Computed values

Within DFT (PBEsol), the band of the O-H stretch of weakly hydrogen-bonded OH bonded to Si (one mode per cell) at the reacting site before the step O-SiH2I* + H2O → O-SiH2(OH)* + HI (earlier: SiH2I2 binds at O-H and loses I as HI) on hydroxylated α-cristobalite SiO2(101) (single silanols, 4.9 OH/nm²) (1.6 nm² cell) (remark: such values missed their lab check in r2SCAN+rVV10) is found to have a vibrational frequency in the harmonic approximation of 3508 cm-1.